1. gaseous Nb(NtBu)H, name: (tert-butylimido)hydridoniobium: ωB97X-D3(BJ) distance between Nb and N 1.726 Å, Nb–H interatomic distance (central atom to ligand) 1.795 Å, angle between the Nb–H and Nb–N bonds 103 deg
2. gaseous Nb(NH2)4, name: tetraamidoniobium: ωB97X-D3(BJ) Nb–N interatomic distance (central atom to ligand) 1.989 Å, narrowest N–Nb–N angle 107 deg, widest angle at niobium between two Nb–N bonds 114 deg
3. first transition state in the aqueous cleavage of the Nb-N bond of NbO(OH)2-NHNbO(OH)2 (a cluster model of the oxidised surface of a nitride of Nb) by HCl, 3 further explicit waters, etchant at 1 mol/L, its parts already together, a path on which the metal first binds the new group; at this point: Nb-Cl forms: B3LYP-D4/C-PCM Nb–N distance to the leaving group 2.146 Å, abs(ν<sub>imag</sub>) 119 cm-1, forming Nb–Cl bond distance 3.283 Å, angle between the incoming and leaving groups at the reaction center 71 deg
4. gaseous Nb(NMe2)4⁺, singlet, cation of: tetrakis(dimethylamido)niobium: ωB97X-D3(BJ) Nb–N interatomic distance (central atom to ligand) 1.931 Å, narrowest N–Nb–N angle 107 deg, widest angle at niobium between two Nb–N bonds 111 deg
5. gaseous Nb(NH2)2⁺, triplet, cation of: diamidoniobium: ωB97X-D3(BJ) Nb–N interatomic distance (central atom to ligand) 1.907 Å, N–Nb–N angle 113 deg
6. gaseous Nb(NtBu)(OH)2⁺, singlet, cation of: (tert-butylimido)dihydroxoniobium: ωB97X-D3(BJ) distance between Nb and N 1.706 Å, Nb–O interatomic distance (central atom to ligand) 1.855 Å, angle between the Nb–N and Nb–O bonds 107 deg, O–Nb–O angle 111 deg
7. gaseous Nb(NtBu)F, name: (tert-butylimido)fluoroniobium: ωB97X-D3(BJ) distance between Nb and N 1.738 Å, distance between Nb and F 1.913 Å, angle between the Nb–F and Nb–N bonds 120 deg
8. gaseous Nb(NEt2)⁻, quartet, anion of: (diethylamido)niobium: ωB97X-D3(BJ) distance between Nb and N 2.004 Å
9. reactant complex of the gas-phase ligand exchange Nb(N(CH3)2)5 + AlH3 → NbH(N(CH3)2)4 + AlH2(N(CH3)2), S = 0: ωB97X-D3(BJ) distance between the Nb and N atoms whose bond is broken in the reaction 2.32 Å, Mayer bond order of the Nb–N bond broken in the reaction 0.47, distance between the Al and H atoms whose bond is broken in the reaction 1.62 Å, Mayer bond order of the Al–H bond broken in the reaction 0.90, Nb-H internuclear distance for the bond formed in going from reactants to products 3.91 Å, Mayer bond order (MBO) of the Nb–H bond created during the reaction 0.00
10. gaseous Nb(NtBu)F⁺, doublet, cation of: (tert-butylimido)fluoroniobium: ωB97X-D3(BJ) distance between Nb and N 1.694 Å, distance between Nb and F 1.840 Å, angle between the Nb–F and Nb–N bonds 105 deg
11. transition state of the gas-phase silylation Nb((CH3)3CN)(N(CH3)2)3 + Si2H6 → Nb((CH3)3CN)(N(CH3)2)2(SiH3) + SiH3N(CH3)2, singlet reaction channel: ωB97X-D3(BJ) distance between the Nb and N atoms of the bond being broken 2.27 Å, Mayer bond order (MBO) of the Nb–N bond being broken 0.32, length of the Si-Si bond being cleaved 2.54 Å, Mayer bond order for the silicon–silicon bond being cleaved 0.64, forming Nb–Si bond length 2.86 Å, Mayer bond order (MBO) of the Nb–Si bond being formed 0.45
12. gaseous Nb(NtBu)Br3: PBE0-D3(BJ) Nb-N bond distance, center to ligand 1.713 Å, Nb-Br bond distance, center to ligand 2.440 Å, IAO atomic charge at the Nb centre 1.12 e, net atomic charge of the central niobium atom by Bader partitioning 2.17 e
13. gaseous Nb(NtBu)(OEt)3: PBE0-D3(BJ) Nb-N bond distance, center to ligand 1.751 Å, Nb-O bond distance, center to ligand 1.901 Å, IAO atomic charge at the Nb centre 1.57 e, net atomic charge of the central niobium atom by Bader partitioning 2.60 e
14. the first intermediate in the aqueous cleavage of the Nb-N bond of NbO(OH)2-NHNbO(OH)2 (a cluster model of the oxidised surface of a nitride of Nb) by H2O2 (keeping its O-O bond), 3 further explicit waters, etchant at 1 mol/L, a path on which the metal first binds the new group; at this point: with the bond whole and a new group other than water on the metal: B3LYP-D4/C-PCM Nb–N distance to the leaving group 2.285 Å